First-principles data

According to r²SCAN+U, Cu5FeAl2Cr2O10 in C2/m has a formation energy of -1.9 eV per atom.
According to r²SCAN+rVV10, CsCeSiSe4 in P212121 has a formation energy of -1.5 eV per atom.
According to r²SCAN+rVV10, LaAg3Sb2 in P4/nmm has a formation energy of -0.6 eV per atom.
According to r²SCAN+rVV10, LaSbTe3 in Pnma has a formation energy of -1.0 eV per atom.
At the r2SCAN level, Mo3Mn2C in P21 shows a formation energy of 0.1 eV per atom.
At the r²SCAN+U level, Ti3SiO6 in P-1 shows a formation energy of -3.0 eV per atom.
According to r²SCAN+U, CoSc2ZrO6 in Ibca has a formation energy of -3.4 eV per atom.
According to r2SCAN, MnAuSi2 in P4/mmm has a formation energy of -0.1 eV per atom.
According to r2SCAN, LuZn3WN5 in P21 has a formation energy of -0.7 eV per atom.
According to r²SCAN+rVV10, Cu3SiTe in Cmcm has a formation energy of 0.0 eV per atom.
According to r²SCAN+rVV10, SnNb2O5 in P-1 has a formation energy of -2.5 eV per atom.
According to r²SCAN+U, LiCu3Mn5O12 in P2/m has a formation energy of -1.6 eV per atom.
According to r2SCAN, FeN in P63/mmc has a formation energy of 0.0 eV per atom.
According to r2SCAN, Lu2TiO5 in C2/m (spin polarization neglected) has a formation energy of -3.7 eV per atom.
At the r²SCAN+rVV10 level, PdCu2Bi in C2/m shows a formation energy of -0.1 eV per atom.
At the r2SCAN level, Mo2Be6C5 in R-3m shows a formation energy of -0.2 eV per atom.
At the r2SCAN level, PtGaAlO5 in P2/c shows a formation energy of -1.9 eV per atom.
At the r2SCAN level, Ta7B2 in Pmmm shows a formation energy of -0.4 eV per atom.
At the r2SCAN level, AlRhO3 in Pc (no spin) shows a formation energy of -2.0 eV per atom.
At the r2SCAN level, LaHfO in Pbcm shows a formation energy of -2.0 eV per atom.
At the r²SCAN+U level, TiIrF5 in Cm shows a formation energy of -2.6 eV per atom.
According to r²SCAN+U+rVV10, CoSn2O2F3 in P21/c has a formation energy of -2.1 eV per atom.
At the BEEF-vdW level, CuAl3Te5 in P1 shows a formation energy of -0.4 eV per atom.
According to r2SCAN, BaB3C2N in Amm2 has a formation energy of -0.6 eV per atom.